Ba2La2AgAuSe2Te4 (space group Amm2) by PET-OMAD-S (machine-learned potential) => atomic volume 30.7 Å³/atom
GaAlBAs3 (space group P3m1), under 5 GPa pressure by TM (remark: doubtful: the cell isn't fully relaxed) => atomic volume 18.5 Å³/atom